Nb3 V1 (Cmcm) by vdW-DF2 -> DOS within ~0.2 eV of E_F 1.474 states/eV per atom
Co1 Cu3 Pt4 (P4/mmm) by N12 -> DOS within ~0.2 eV of E_F 0.826 states/eV per atom, spin polarization P close to the Fermi level -29.67 %, highest spin magnetic moment among all atomic sites 1.847 Bohr magnetons